DFT results

| compound | symmetry | theory | result |
|---|---|---|---|
| tetragonal Hf2CuAl | P4/mmm | r2SCAN | states at Fermi level with spin-orbit coupling 0.60 per eV per atom; cohesive energy with spin-orbit coupling 5.13 eV/atom |
| trigonal HfZr2Mn8Al | P3m1 | r2SCAN | states at Fermi level with spin-orbit coupling 0.65 per eV per atom; cohesive energy with spin-orbit coupling 4.04 eV/atom |
| tetragonal TaNb14Ru | P4/mmm | r2SCAN | states at Fermi level with spin-orbit coupling 1.19 per eV per atom; cohesive energy with spin-orbit coupling 6.48 eV/atom |
| tetragonal Ti2Ir2Au | P4/mbm | r2SCAN | states at Fermi level with spin-orbit coupling 0.48 per eV per atom |
| orthorhombic Sr3CaSb2 | Ibam | r2SCAN+rVV10 | states at Fermi level with spin-orbit coupling 0.10 per eV per atom |
| monoclinic Ba5SrPt3 | P2/m | r2SCAN | states at Fermi level with spin-orbit coupling 0.33 per eV per atom |
| monoclinic YSc2Hf | C2/m | r2SCAN | states at Fermi level with spin-orbit coupling 1.00 per eV per atom; cohesive energy with spin-orbit coupling 4.45 eV/atom |
| monoclinic NbIrSi | P21/m | r2SCAN | states at Fermi level with spin-orbit coupling 0.38 per eV per atom; cohesive energy with spin-orbit coupling 6.67 eV/atom |
| NdRu4Sb12 | Im-3 | r2SCAN | states at Fermi level with spin-orbit coupling 0.48 per eV per atom |
| tetragonal Mg4Sb2N | I4/mmm | r2SCAN | states at Fermi level with spin-orbit coupling 0.35 per eV per atom |
| tetragonal Ti8PdSi2Sb4 | I-42m | r2SCAN | states at Fermi level with spin-orbit coupling 0.79 per eV per atom |
| orthorhombic CaPtGe2 | Cmcm | r2SCAN | states at Fermi level with spin-orbit coupling 0.37 per eV per atom |
| NdAuSn | P63/mmc | r2SCAN | states at Fermi level with spin-orbit coupling 0.34 per eV per atom |
| tetragonal SrIn4Sn4 | P42/nmc | r2SCAN | states at Fermi level with spin-orbit coupling 0.19 per eV per atom |
| monoclinic RhPd5Pt4 | C2/m | r2SCAN | states at Fermi level with spin-orbit coupling 1.37 per eV per atom |
| orthorhombic Co2Rh3Ir3 | Immm | r2SCAN | states at Fermi level with spin-orbit coupling 0.98 per eV per atom; cohesive energy with spin-orbit coupling 5.51 eV/atom |
| orthorhombic Mg5Au6Ga | Immm | r2SCAN | states at Fermi level with spin-orbit coupling 0.26 per eV per atom |
| rhombohedral BaIrSb2 | R-3m | r2SCAN+rVV10 | states at Fermi level with spin-orbit coupling 0.34 per eV per atom |
| monoclinic La6Sb5P | C2/m | r2SCAN+rVV10 | states at Fermi level with spin-orbit coupling 0.10 per eV per atom |
| monoclinic ScZr5Au6 | Cm | r2SCAN | states at Fermi level with spin-orbit coupling 0.60 per eV per atom |
| HfFeAs | Pnma | r2SCAN | states at Fermi level with spin-orbit coupling 0.40 per eV per atom |
| cubic TiRhCuSn | F-43m | r2SCAN | states at Fermi level with spin-orbit coupling 0.13 per eV per atom |
| tetragonal tin monophosphide | P4/mmm | r2SCAN | states at Fermi level with spin-orbit coupling 0.24 per eV per atom |
| triclinic Pt7Cu4 | P1 | r2SCAN | states at Fermi level with spin-orbit coupling 0.90 per eV per atom; cohesive energy with spin-orbit coupling 4.80 eV/atom |